Simulation summary

TaSiC2 (P63mc, hexagonal); LDA; ΔHf: 0.11 eV atom⁻¹
MgO (Fm-3m), +4.5% biaxial strain in the (111) plane, other dimensions held; PBE; lowest optical-branch frequency at the BZ center (negative for an imaginary mode): 282.5 cm-1; ⟨ε∞⟩: 3.377; zero-frequency electronic refractive index (directional average): 1.838; birefringence n∥ − n⊥ relative to the optic axis: -0.019; vs experiment: unstrained MgO (Fm-3m): refractive index = 1.736 (visible spectrum); unstrained MgO (rocksalt, Fm-3m): electronic permittivity = 2.94
NbSiC2 (P3m1, trigonal), +2.4% strain along the [0001] axis, no transverse cell relaxation; PBEsol; average DOS within approximately ±0.4 eV of the Fermi level: 0.232 states/eV per atom; strain energy per atom: 8.968 meV per atom; axial stress under uniaxial loading (tensile positive): 9.973 GPa
MgSiF6 (P4/mmm, tetragonal); rev-vdW-DF2; a-axis lattice constant: 3.697 Å; D_calc: 2.576 g/cm3; average distance from each atom to its closest neighbor: 1.752 Å
MnSnH3 (Cmcm); WC (remark: doubtful: it includes the strain energy of another functional's geometry); ΔHf: 0.15 eV atom⁻¹
TaMoAs2I2 (Cm), +2% uniaxial strain along [010]; PBE+D3(BJ) (remark: doubtful); average DOS within approximately ±0.2 eV of the Fermi level: 0.383 states/eV per atom
AuAg2Pd3 (Amm2, orthorhombic); LDA; D_calc: 13.35 g/cm3; average distance from each atom to its closest neighbor: 2.751 Å; a-axis lattice constant: 4.596 Å; b-axis length: 2.763 Å; lattice parameter c: 14.34 Å; mean distance between the palladium site and the 12 closest atoms: 2.779 Å
ordered Ge0.5Sn0.5O2 (P21/c, monoclinic); PBE; a-axis lattice constant: 5.539 Å; b-axis length: 4.692 Å; lattice parameter c: 5.553 Å; D_calc: 6.362 g/cm3; average distance from each atom to its closest neighbor: 1.935 Å; angle between the a and c axes of the conventional cell: 112.5 °
ordered In0.75Ga0.25P0.5As0.5 (Cm, monoclinic), [010] axis strained uniaxially by -1%; PBEsol (remark: doubtful: the gap is so narrow that the bands may be crossed or inverted); calculated band-gap energy: 0.14 eV
PdNiTe2Se2 (P2/m, monoclinic); PET-OMat-S (machine-learned potential); ΔHf: -0.27 eV atom⁻¹
ordered In1.5Ga0.5O3 (R3, rhombohedral), under biaxial strain of +0.75% in the (0001) plane; RPBE (remark: doubtful); orientationally averaged effective hole mass (harmonic average): 1.792 mₑ
InAsO4 (P3121, trigonal); HSE06@PBE; calculated band-gap energy: 4.18 eV